| Crystal | Symmetry | Method | Atomic volume [Å^3/atom] |
|---|---|---|---|
| LuNiAl2 | Cmcm, no. 63 | DFT-PBEsol | 16.5 |